## CaMg$_{2}$NiSr in P4/mmm, tetragonal
r2SCAN meta-GGA results
resistivity times mean free path along worst axis: 21.9 ×10⁻¹⁶ Ω m²
spin polarisation of current: 7 %